We ran DD-r2SCAN on interstitial Ta in monoclinic HfO2 (P21/c) (net spin 1 μB at charge 0 and 0 μB at charge -1) (remark: such barriers missed their lab check, and real ones can be far lower) and found that its classical thermal barrier for electron capture from the 1D configuration-coordinate model, starting charge state 0 is 0.05 eV and its electron capture barrier from Marcus theory (initial charge state 0) is 0.05 eV.
When Pt on Si's site in zinc-blende SiGe (F-43m) (an ordered alloy, net spin 2 μB at charge 0 and 1 μB at charge -1) is calculated with HSE (remark: the same atoms are lower as another defect; the spin is unsure; from an extrapolated curve; such barriers missed their lab check, and real ones can be far lower), the classical thermal barrier for electron capture from the 1D configuration-coordinate model, starting charge state 0 is 0.14 eV and the classical hole trapping barrier from configuration-coordinate potential energy curves, defect charge -1 before capture is 0.35 eV.
We ran HSE on Pt on Si's site in beta-Si3N4 (P63/m) (net spin 0 μB at charge -2 and 1 μB at charge -3) (remark: the spin is unsure; such barriers missed their lab check, and real ones can be far lower) and found that its classical thermal barrier for electron capture from the 1D configuration-coordinate model, starting charge state -2 is 0.57 eV, its electron capture barrier from Marcus theory (initial charge state -2) is 0.19 eV and its non-radiative hole-capture barrier by Marcus theory, starting from charge state -3 is 1.36 eV.
We ran HSE on Ca on Zr's site in monoclinic ZrO2 (P21/c) (net spin 1 μB at charge -1 and 0 μB at charge -2) (remark: one charge is never the lowest (negative U); the carrier changes its orbital on the way; the host also self-traps holes; from an extrapolated curve; such barriers missed their lab check, and real ones can be far lower) and found that its classical hole trapping barrier from configuration-coordinate potential energy curves, defect charge -2 before capture is 0.02 eV and its non-radiative hole-capture barrier by Marcus theory, starting from charge state -2 is 0.03 eV.
When arsenic replacing oxygen in low quartz (O2Si) (net spin 0 μB at charge +3 and 1 μB at charge +2) is calculated with HISS (remark: it has rearranged away from the named sites; an unsure charge correction; one vibration describes it poorly; a lower state was found; such barriers missed their lab check, and real ones can be far lower), the classical hole trapping barrier from configuration-coordinate potential energy curves, defect charge +2 before capture is 0.00 eV and the non-radiative hole-capture barrier by Marcus theory, starting from charge state +2 is 0.01 eV.
When Pt on Hf's site in HfZrO4 (Pc) (net spin 1 μB at charge -1 and 0 μB at charge -2, in a metastable form at charge -1) is calculated with HISS (remark: the host also self-traps holes; from an extrapolated curve; such barriers missed their lab check, and real ones can be far lower), the classical hole trapping barrier from configuration-coordinate potential energy curves, defect charge -2 before capture is 0.57 eV.
We ran DD-r2SCAN on a pair made of substitutional indium and substitutional gold in c-Si (net spin 2 μB at charge 0 and 1 μB at charge -1) (remark: the spin is unsure; from an extrapolated curve; such barriers missed their lab check, and real ones can be far lower) and found that its classical thermal barrier for electron capture from the 1D configuration-coordinate model, starting charge state 0 is 0.28 eV.
We ran HSE on aluminum replacing silicon in N2OSi2 (Cmc21) (net spin 2 μB at charge +1 and 1 μB at charge 0) (remark: the carrier changes its orbital on the way; from an extrapolated curve; such barriers missed their lab check, and real ones can be far lower) and found that its classical hole trapping barrier from configuration-coordinate potential energy curves, defect charge 0 before capture is 0.19 eV and its non-radiative hole-capture barrier by Marcus theory, starting from charge state 0 is 0.19 eV.
We ran HSE on a pair made of hydrogen at an interstitial site and phosphorus replacing silicon in 4H-CSi (on the hexagonal site of Si, net spin 1 μB at charge +1 and 0 μB at charge 0, in a metastable form at charge +1) (remark: one charge is never the lowest (negative U); such barriers missed their lab check, and real ones can be far lower) and found that its classical thermal barrier for electron capture from the 1D configuration-coordinate model, starting charge state +1 is 1.69 eV, its electron capture barrier from Marcus theory (initial charge state +1) is 0.90 eV, its classical hole trapping barrier from configuration-coordinate potential energy curves, defect charge 0 before capture is 0.00 eV and its non-radiative hole-capture barrier by Marcus theory, starting from charge state 0 is 0.00 eV.
We ran HISS on platinum replacing gallium in β-Ga2O3 (C2/m) (on the Ga site with 6 O neighbours at a mean 2.00 Å, net spin 0 μB at charge +1 and 1 μB at charge 0) (remark: such barriers missed their lab check, and real ones can be far lower) and found that its classical thermal barrier for electron capture from the 1D configuration-coordinate model, starting charge state +1 is 0.02 eV and its electron capture barrier from Marcus theory (initial charge state +1) is 0.02 eV.
We ran DD-r2SCAN on Os on Ga's site in InGaZnO4 (P2/m) (with its cations ordered, net spin 2 μB at charge +1 and 3 μB at charge 0) (remark: a lower electronic state was found; such barriers missed their lab check, and real ones can be far lower) and found that its classical thermal barrier for electron capture from the 1D configuration-coordinate model, starting charge state +1 is 0.04 eV, its electron capture barrier from Marcus theory (initial charge state +1) is 0.03 eV, its classical hole trapping barrier from configuration-coordinate potential energy curves, defect charge 0 before capture is 1.16 eV and its non-radiative hole-capture barrier by Marcus theory, starting from charge state 0 is 0.76 eV.
We ran r²SCAN on a vacant boron site in c-AsB (net spin 3 μB at charge 0 and 2 μB at charge -1) (remark: the spin is unsure; from an extrapolated curve; such barriers missed their lab check, and real ones can be far lower) and found that its classical hole trapping barrier from configuration-coordinate potential energy curves, defect charge -1 before capture is 0.24 eV.
We ran DD-r2SCAN on a pair made of a vacant nitrogen site and indium replacing gallium in wurtzite GaN (P63mc) (net spin 0 μB at charge +1 and 1 μB at charge 0) (remark: the carrier changes its orbital on the way; from an extrapolated curve; such barriers missed their lab check, and real ones can be far lower) and found that its classical thermal barrier for electron capture from the 1D configuration-coordinate model, starting charge state +1 is 0.02 eV.
We ran DD-r2SCAN on a pair made of hydrogen at an interstitial site and a vacant oxygen site in cubic In2O3 (net spin 0 μB at charge +3 and 1 μB at charge +2) (remark: one charge is never the lowest (negative U); the pair isn't bound at some charges; the host also self-traps holes; such barriers missed their lab check, and real ones can be far lower) and found that its classical hole trapping barrier from configuration-coordinate potential energy curves, defect charge +2 before capture is 1.20 eV.
We ran r²SCAN on sulfur replacing oxygen in sapphire (Al2O3) (net spin 0 μB at charge +2 and 1 μB at charge +1) (remark: one charge is never the lowest (negative U); a lower electronic state was found; one vibration describes it poorly; such barriers missed their lab check, and real ones can be far lower) and found that its classical thermal barrier for electron capture from the 1D configuration-coordinate model, starting charge state +2 is 1.62 eV and its classical hole trapping barrier from configuration-coordinate potential energy curves, defect charge +1 before capture is 0.26 eV.
When substitutional gold in Ge-I (net spin 1 μB at charge 0 and 0 μB at charge -1) is calculated with r²SCAN (remark: the spin is unsure; depends on the cell's size; from an extrapolated curve; such barriers missed their lab check, and real ones can be far lower), the classical thermal barrier for electron capture from the 1D configuration-coordinate model, starting charge state 0 is 0.11 eV and the classical hole trapping barrier from configuration-coordinate potential energy curves, defect charge -1 before capture is 0.24 eV.